a-InGaZnO (In:Ga:Zn = 1:1:4), 12 Ga atoms, defect-free, quenched sample 6 by r2SCAN (remark: not checked against measurements; a learned potential made the glass) -> site-to-site standard deviation of the initial-state gallium 1s core-level shift 0.22 eV, minimum initial-state ΔBE(Ga 1s) referenced to the average BE -0.41 eV, highest initial-state Ga 1s binding energy minus the mean for the same atoms 0.26 eV